Simulation summary

AgCuVO4 (Pnma, No. 62) by r2SCAN => bulk modulus K 97 GPa
ScTi5N3 (C2/m, No. 12) by r2SCAN => bulk modulus K 178 GPa
Gd10Lu3Sc3O24 (P-1) by r2SCAN => bulk modulus K 150 GPa
InGaS3 (Cmc21) by r2SCAN+rVV10 => bulk modulus K 40 GPa
SnV(BO3)2 (R-3) by r2SCAN => bulk modulus K 167 GPa
Hf3C2Sb2 (R-3m) by r2SCAN => bulk modulus K 56 GPa
SiOS3 (R-3, No. 148) by r2SCAN+rVV10 => bulk modulus K 15 GPa
MnCoNiGe (F-43m, No. 216) by r2SCAN => bulk modulus K 176 GPa